Crystal & Case & Theory & Remark & Result \\
\hline
amorphous SiO$_{2}$ with a surface F coverage of 4.1 nm⁻² & etch step (*O)2SiF2 + COF2(g) → (*O)SiF3 + *OCOF (COF2 breaking the Si-O back bond), Si site with initial bond lengths Si-F 1.56, 1.58 Å and Si-O 1.60, 1.61 Å, breaking the 1.61 Å bond, 1.45 nm² cell & transition-state theory on rev-vdW-DF2//r²SCAN+rVV10 & r2SCAN+rVV10 missed its lab check on barriers; one patch of a glass that a learned potential made; one site of one small amorphous model; the surface is metastable, as it has a lower form & decadic logarithm of the barrier-crossing frequency per vacant site in s⁻¹ from the gas at 1 Torr and 25 °C -23.0; decadic logarithm of the barrier-crossing frequency per vacant site in s⁻¹ from the gas at 1 Torr and 250 °C -12.8; decadic logarithm of the barrier-crossing frequency per vacant site in s⁻¹ from the gas at 1 Torr and 600 °C -7.2; log10 of the forward rate constant (s⁻¹) at 25 °C, starting from the adsorbed reactant -16.9; log10 of the forward rate constant (s⁻¹) at 250 °C, starting from the adsorbed reactant -5.1; log10 of the forward rate constant (s⁻¹) at 600 °C, starting from the adsorbed reactant 1.3 \\
SiHF$_{3}$(a) → SiHF$_{2}$(a) + F(a) on the Ir(211) facet & - & RPBE//rev-vdW-DF2 & it probably has a faster way to split; DFT didn't follow the whole path; the reactant is unbound in this method, so this means little & barrier height from the adsorbed reactant to the transition state 1.00 eV \\
theta-Al$_{2}$O$_{3}$ & oxygen–aluminum divacancy, most favourable atomic arrangement for each defect charge & DD-r²SCAN & the supercell may bias an open shell's anisotropy; not checked against measurements & P$_{min}$ (q = 0), lowest principal value of the elastic dipole tensor P$_{ij}$ (P > 0 for expansion) -10.1 eV; intermediate principal elastic dipole component, charge 0 (sign convention: positive = expansive) -6.3 eV; maximum eigenvalue of the elastic dipole tensor P$_{ij}$ for q = 0 (positive = expansive) 3.6 eV \\
hydrogen-free a-SiOC containing 9 at.% carbon (Si$_{42}$C$_{10}$O$_{64}$ cell) & reaction Si-O + H2 → Si-H + H-O of one molecule with one Si-O bond, one site chosen for a low-lying TS, d(Si–O) = 1.67 Å, ∠Si–O–Si = 158°, 4 O on the attacked Si, 2 Si on the leaving O & PBE0-D3(BJ) on r²SCAN+rVV10 geometries & the same calculation in r2SCAN+rVV10 missed its lab check on reaction energies; the glass is a bond-switching model & overall reaction energy from the free gas molecule and guest-free glass to the product (negative if downhill) -0.18 eV \\
amorphous InGaZnO4 of low density (5.24 g/cm³) & Zn atom (bonded to 4 O; to 3 O without the defect; 3.75 Å from the defect) at interstitial H (charge -1; as H on metal; nearest metals Ga at 1.5 Å, Ga at 2.8 Å, Zn at 3.0 Å, Ga at 3.1 Å and Zn at 3.7 Å) & r2SCAN & such values missed their lab check; a learned potential made the glass; usually not the lowest form at this charge & electric quadrupole interaction constant C_Q(⁶⁷Zn) 47.9 MHz; asymmetry parameter η of the electric field gradient tensor 0.26 \\
bare Ru(0001) surface & inhibitor layer of trimethoxy(propyl)silane (bound by Si(nPr)(OMe)3 → SiC6H15O3* + ½ H2), 1.57 nm² surface unit cell, packing density 0.6 molecules/nm² & r²SCAN+rVV10 & - & fraction of the surface shadowed by the molecules' van der Waals spheres 0.33; diameter of the widest gap between adsorbed molecules 7.5 Å; mean thickness of the molecular layer, from the surface to each molecule's top atom 6.3 Å \\
amorphous In-Zn-O with In:Zn = 1:2 & O atom (bonded to 3 In and 1 Zn; 3.20 Å from the defect) at an O vacancy holding one H (charge +1; as H on metal; the missing O was bonded to 3 In and 1 Zn; nearest metals Zn at 2.1 Å, In at 2.1 Å, In at 2.6 Å, In at 3.1 Å and In at 3.2 Å) & LAK on r²SCAN geometries & such values missed their lab check; a learned potential made the glass & C_Q(¹⁷O) -1.35 MHz \\
reaction SiH3CH3* → SiH2CH3* + H* on Si-terminated ZrSi2(021) (axes c < a < b) & - & RPBE//rev-vdW-DF2 & not checked against measurements & ΔE$_{rxn}$ (species adsorbed separately) -1.20 eV \\
gas-phase ion-pair formation e⁻ + ZrCl3(NHtBu) → ZrCl3⁻ + NHtBu⁺ (rearranged) + e⁻ & - & PBE0-D3(BJ)//ωB97X-D3(BJ) & not checked against measurements; a ground state's spin is unsure & E$_{th}$ (thermochemical, 0 K) 7.74 eV \\
the reaction MoF5(g) + 5/2 H2(g) → Mo(s) + 5 HF(g) & - & ωB97M-V with measured sublimation enthalpies & this method missed its lab check & reaction enthalpy at 298 K -0.63 eV \\
gas-phase reaction AlHI2 → AlHI + I & - & PBE0-D3(BJ) & not checked against measurements & reaction enthalpy for bond cleavage at 298 K 328.9 kJ/mol; ΔS$_{rxn}$ at 298 K and 1 bar 133 J/(mol K) \\
amorphous Ga-Zn oxide (Ga:Zn = 5:1) & O atom (bonded to 2 Ga and 1 Zn; 3.77 Å from the defect) at an O vacancy holding two H (charge +2; as one H on metal and a hydroxyl; the missing O was bonded to 3 Ga; nearest metals Ga at 1.8 Å, Ga at 1.9 Å, Ga at 2.2 Å, Ga at 3.4 Å and Ga at 3.7 Å) & r2SCAN & such values missed their lab check; a learned potential made the glass & C_Q(¹⁷O) 5.73 MHz; asymmetry parameter η of the electric field gradient tensor 0.85 \\
the reaction Mo(NH)F* + H* → Mo(NH)* + HF* on Mo/N-terminated β-Mo2N(001) & - & r²SCAN+rVV10//rev-vdW-DF2 & the same calculation in rev-vdW-DF2 missed its lab check; the barrier may be far too high, as the path may not begin at the reactant's lowest pose & E$_{act}$ vs. separately adsorbed reactants 2.94 eV \\
amorphous oxide with a metal composition of In:Ga:Zn = 3:1:1 & O atom (neighbours Ga at 1.85 Å (which has 4 O), In at 2.15 Å (6 O), In at 2.18 Å (6 O); 3.21 Å from the defect) at an O vacancy (charge 0; the missing O was bonded to 2 In and 1 Ga; nearest metals Ga at 1.6 Å, In at 1.9 Å, In at 2.6 Å, In at 3.5 Å and In at 3.7 Å) & r2SCAN & such values missed their lab check; a learned potential made the glass; it may ionize in a larger cell & C_Q(¹⁷O) 3.11 MHz; asymmetry parameter η of the electric field gradient tensor 0.84 \\
bare monoclinic WO3(001) & ordered monolayer of the phosphonic acid C12H27O3P (R-PO(OH)2 → RPO3H* + H*, R = dodecyl, H* on a surface anion) & r²SCAN+rVV10 on rev-vdW-DF2 geometries & not checked against measurements; a small difference, which magnifies errors; at one density or more, protons moved, so the layer isn't quite the equation's product & incremental reaction energy per added molecule (1.84 → 3.69 nm⁻², negative if exothermic) -2.9 eV \\
perovskite CaTiO3 with 2 La for Ca and 2 Ga for Ti in 8 formula units & one quasi-random cell, stress-free, space group Pm, pseudocubic axes a ≤ b ≤ c, single domain at 0 K and fixed strain & r²SCAN+rVV10 with PBEsol's Born charges and ε∞ & this method missed its lab check; the perovskite cell's tilts and polarity may come from its cation order; seems to include a switch that may be irreversible; the cell is polar, so this may be a frozen ferroelectric's response; r2SCAN+rVV10 overestimates undoped CaTiO3's permittivity & effective dielectric constant along the b axis over a ±1 MV/cm field range 124; polarisation response to a 1 MV/cm field along b, in the less polarisable sense 8.89 μC/cm²; dielectric energy density at 1 MV/cm applied in the less easily polarised sense of the b axis 3.44 J/cm³; b-axis polarisation at 1 MV/cm relative to zero field (softer sense) 12.84 μC/cm²; energy-storage density W at E = 1 MV/cm (E ∥ b, softer polarity) 4.23 J/cm³ \\